First-principles data

At the r2SCAN+rVV10 level, I-42d CuAlSe2(110) on P-43m Cu3TaS4(110) shows an ideal work of separation (W$_{sep}$) of 0.733 J m-2, a shortest interatomic distance across the interface of 2.28 Å and a potential step due to the interface dipole of 0.429 eV.
According to r2SCAN+rVV10, Pnma TlF3(010) on P63/mmc MoTe2(0001) has an ideal work of separation (W$_{sep}$) of 0.565 J m-2, a shortest interatomic distance across the interface of 2.98 Å and a potential step due to the interface dipole of 2.75 eV.
At the r2SCAN+rVV10 level, Fm-3m CaSe(100) on Fm-3m PbS(100) shows an ideal work of separation (W$_{sep}$) of 0.950 J m-2, a shortest interatomic distance across the interface of 2.85 Å and a potential step due to the interface dipole of -0.343 eV.
According to r2SCAN+rVV10, a Fm-3m CaF$_{2}$(111)/I4$_{1}$/amd TbPO$_{4}$(110) stack, coincidence cell 2 has an ideal work of separation (W$_{sep}$) of 1.05 J m-2, a shortest interatomic distance across the interface of 2.16 Å and a potential step due to the interface dipole of -1.50 eV.
At the r2SCAN+rVV10 level, a Fm-3m TaC(100)/P4/mmm NbRu(101) stack shows an ideal work of separation (W$_{sep}$) of 3.58 J m-2, a shortest interatomic distance across the interface of 2.20 Å and a contact potential V$_{c}$ of -0.828 eV.
According to r2SCAN+rVV10, a C2/m HgCdO$_{2}$(11-1)/P-1 Ca$_{2}$V$_{2}$O$_{7}$(001) stack has an ideal work of separation (W$_{sep}$) of 1.16 J m-2, a shortest interatomic distance across the interface of 1.89 Å and a potential step due to the interface dipole of -2.04 eV.
According to r2SCAN+rVV10, a F-43m AlSb(110)/R-3m RbTmO$_{2}$(10-14) stack has an ideal work of separation (W$_{sep}$) of 0.679 J m-2, a shortest interatomic distance across the interface of 1.76 Å and a potential step due to the interface dipole of 2.41 eV.
According to r2SCAN+rVV10, Fm-3m SrO(100) on Pca21 HfO2(100) has an ideal work of separation (W$_{sep}$) of 1.42 J m-2, a shortest interatomic distance across the interface of 2.14 Å and a potential step due to the interface dipole of -3.17 eV.
At the r2SCAN+rVV10 level, a Fd-3m LaRu$_{2}$(100)/Fm-3m CaS(100) stack (remark: this method failed a lab check: work of separation) shows an ideal work of separation (W$_{sep}$) of 1.30 J m-2.
At the r2SCAN+rVV10 level, the Li(110)–Ti-terminated Ti$_{3}$SiC$_{2}$(0001) interface shows a separation work of 2.20 J m-2, a W$_{ad}$ (capped at 2γ_metal) of 1.10 J m-2, a Young's contact angle of 0 degrees and an interfacial separation of 2.65 Å.
According to r2SCAN+rVV10, a Pnma Ca$_{2}$GeO$_{4}$(101)/Pnma SrZnO$_{2}$(101) stack has an ideal work of separation (W$_{sep}$) of 1.61 J m-2, a shortest interatomic distance across the interface of 2.02 Å and a potential step due to the interface dipole of -1.05 eV.
According to r2SCAN+rVV10, a Fm-3m PbF$_{2}$(110)/I-42d AgInSe$_{2}$(110) stack has an ideal work of separation (W$_{sep}$) of 0.616 J m-2, a shortest interatomic distance across the interface of 2.11 Å and a potential step due to the interface dipole of -0.914 eV.
According to r2SCAN+rVV10, P63/m Si3N4(10-10) on P312 SrGeTeO6(11-22) has an ideal work of separation (W$_{sep}$) of 2.53 J m-2, a shortest interatomic distance across the interface of 1.65 Å and a potential step due to the interface dipole of 2.27 eV.
At the r2SCAN+rVV10 level, a Fd-3m Si(111)/P6$_{3}$/mmc GaSe(0001) stack, coincidence cell 2 shows an ideal work of separation (W$_{sep}$) of 0.524 J m-2, a shortest interatomic distance across the interface of 2.80 Å and a potential step due to the interface dipole of 0.383 eV.
At the r2SCAN+rVV10 level, a Fm-3m Mg$_{2}$Si(111)/P-3m1 MgBe$_{2}$N$_{2}$(0001) stack shows an ideal work of separation (W$_{sep}$) of 0.544 J m-2, a shortest interatomic distance across the interface of 2.40 Å and a potential step due to the interface dipole of 0.539 eV.
According to r2SCAN+rVV10, F-43m GaP(111)B on R-3m Th3N4(0001) has an ideal work of separation (W$_{sep}$) of 1.27 J m-2, a shortest interatomic distance across the interface of 1.84 Å and a potential step due to the interface dipole of 0.542 eV.
According to r2SCAN+rVV10, a Fm-3m LaTe(100)/Fm-3m LaSb(100) stack has an ideal work of separation (W$_{sep}$) of 1.39 J m-2, a shortest interatomic distance across the interface of 3.19 Å and a contact potential V$_{c}$ of -1.11 eV.
According to r2SCAN+rVV10, a Fm-3m Au(100)/Fm-3m SnF$_{3}$(100) stack (remark: this method failed a lab check: work of separation) has an ideal work of separation (W$_{sep}$) of 0.344 J m-2.
At the r2SCAN+rVV10 level, a P-3m1 MgBr$_{2}$(0001)/Fddd Sc$_{2}$Se$_{3}$(001) stack shows an ideal work of separation (W$_{sep}$) of 0.199 J m-2, a shortest interatomic distance across the interface of 3.40 Å and a potential step due to the interface dipole of -0.400 eV.
At the r2SCAN+rVV10 level, an Im-3m Fe(110)/P-1 Fe$_{3}$Al$_{2}$Si$_{3}$(001) stack (remark: this method failed a lab check: work of separation) shows an ideal work of separation (W$_{sep}$) of 4.84 J m-2.
At the r2SCAN+rVV10 level, an Ia-3 Sc$_{2}$O$_{3}$(100)/P4$_{2}$/ncm AuBr(001) stack shows an ideal work of separation (W$_{sep}$) of 0.587 J m-2, a shortest interatomic distance across the interface of 2.04 Å and a potential step due to the interface dipole of -0.301 eV.
At the r2SCAN+rVV10 level, I-42d AgAlTe2(101) on Pnma GeSe(001) shows an ideal work of separation (W$_{sep}$) of 0.307 J m-2, a shortest interatomic distance across the interface of 2.54 Å and a potential step due to the interface dipole of 0.164 eV.
According to r2SCAN+rVV10, a R-3m HgIn(01-12)/Fm-3m K$_{2}$Te(111) stack (remark: this method failed a lab check: work of separation) has an ideal work of separation (W$_{sep}$) of 0.405 J m-2.
According to r2SCAN+rVV10, a P-6m2 NbN(10-10)/Pm-3m ScPt$_{3}$(100) stack has an ideal work of separation (W$_{sep}$) of 3.31 J m-2, a shortest interatomic distance across the interface of 2.04 Å and a contact potential V$_{c}$ of 0.803 eV.
At the r2SCAN+rVV10 level, a Fm-3m LuS(100)/R3c ZnSnO$_{3}$(11-20) stack (remark: this method failed a lab check: work of separation) shows an ideal work of separation (W$_{sep}$) of 3.57 J m-2.
According to r2SCAN+rVV10, a Fm-3m Ar(100)/P6$_{3}$/m Si$_{3}$N$_{4}$(10-10) stack, coincidence cell 2 has an ideal work of separation (W$_{sep}$) of 0.170 J m-2, a shortest interatomic distance across the interface of 3.36 Å and a potential step due to the interface dipole of -0.169 eV.
At the r2SCAN+rVV10 level, a P6$_{3}$mc InN(0001)A/R-3m Bi$_{2}$Se$_{3}$(0001) stack shows an ideal work of separation (W$_{sep}$) of 0.960 J m-2, a shortest interatomic distance across the interface of 1.84 Å and a potential step due to the interface dipole of -0.613 eV.
At the r2SCAN+rVV10 level, a R-3m RbLuO$_{2}$(0001)/R-3m RbTbS$_{2}$(0001) stack, coincidence cell 2 shows an ideal work of separation (W$_{sep}$) of 1.07 J m-2, a shortest interatomic distance across the interface of 2.67 Å and a potential step due to the interface dipole of -0.134 eV.
At the r2SCAN+rVV10 level, Re(0001) on TaN-ended Ta2N(−12−11) (ε-Fe2N structure) shows a separation work of 4.65 J m-2, a W$_{ad}$ (capped at 2γ_metal) of 4.65 J m-2, a Young's contact angle of 63.3 degrees and an interfacial separation of 2.23 Å.
According to r2SCAN+rVV10, a Fm-3m NaBr(100)/Cmce Ba$_{2}$PdF$_{6}$(100) stack has an ideal work of separation (W$_{sep}$) of 0.790 J m-2, a shortest interatomic distance across the interface of 2.14 Å and a potential step due to the interface dipole of -0.616 eV.
According to r2SCAN+rVV10, a Pm-3m RbMnF$_{3}$(100)/Pm-3m KMnF$_{3}$(100) stack has an ideal work of separation (W$_{sep}$) of 1.16 J m-2, a shortest interatomic distance across the interface of 2.08 Å and a potential step due to the interface dipole of 0.758 eV.
According to r2SCAN+rVV10, an Im-3m K(110)/Pm-3m MgAu(110) stack has an ideal work of separation (W$_{sep}$) of 0.862 J m-2, a shortest interatomic distance across the interface of 3.17 Å and a contact potential V$_{c}$ of -1.77 eV.